When α-Ga2O3:Mo (R-3c) with Mo_Ga on 3.12% of Ga sites, 1.3×10²¹ cm⁻³ (without spin-orbit coupling, periodic arrangement of neutral dopant atoms, undoped bulk r2SCAN cell dimensions) is calculated with DFT-r2SCAN (remark: not checked against measurements), the shift of the valence band maximum on doping, referenced to the host atomic cores is -0.033 eV, the VBM spectral weight is 96 %, the Mo character of the VBM is 0.1 %, the spin splitting at the top of the valence band (E_minority − E_majority) is 0.012 eV, the CBM energy of the doped crystal relative to the pristine CBM, after alignment at the host cores is 0.101 eV and the spectral weight retained by the conduction band edge is 97 %. We ran HSE06 on r2SCAN geometries on α-Ga2O3 (R-3c) with Zr on 3.12% of the Ga sites (1.3×10²¹ cm⁻³) (periodic array of neutral dopants, at the undoped r2SCAN lattice, no spin-orbit coupling) (remark: not checked against measurements) and found that its shift of the valence band maximum on doping, referenced to the host atomic cores is -0.068 eV, its VBM spectral weight is 96 %, its Zr character of the VBM is 0.1 %, its CBM energy of the doped crystal relative to the pristine CBM, after alignment at the host cores is -0.060 eV, its spectral weight retained by the conduction band edge is 97 % and its atom-projected weight of Zr at the conduction band edge E_C is 0.4 %. We ran DFT-r2SCAN on InN (P63mc) with O on 6.25% of the N sites (2.0×10²¹ cm⁻³) (periodic array of neutral dopants, at the undoped r2SCAN lattice, no spin-orbit coupling) (remark: not checked against measurements) and found that its shift of the valence band maximum on doping, referenced to the host atomic cores is -0.074 eV, its VBM spectral weight is 89 % and its O character of the VBM is 0.5 %. We ran LAK on r2SCAN geometries on SiC (polytype 4H, P63mc) with 7.6×10²⁰ cm⁻³ of Ti impurities at 1.56% occupancy of the Si sublattice (neutral dopants periodically arranged on quasi-cubic sites (4 C neighbors, symmetry 3m), undoped lattice constants from r2SCAN, SOC omitted) (remark: not checked against measurements; another form is close in energy, and other methods may prefer it) and found that its shift of the valence band maximum on doping, referenced to the host atomic cores is -0.046 eV, its VBM spectral weight is 97 %, its Ti character of the VBM is 0.9 %, its CBM energy of the doped crystal relative to the pristine CBM, after alignment at the host cores is -0.078 eV, its spectral weight retained by the conduction band edge is 74 % and its atom-projected weight of Ti at the conduction band edge E_C is 18 %.